{"formula": "spinel MgIn2Se4", "case": "neutral Mg vacancy, simulation box of 28 atoms", "xc": "PBEsol", "computed largest energy gap near the Fermi level [eV]": 0.949, "computed energy gap between occupied and unoccupied states [eV]": 0.000}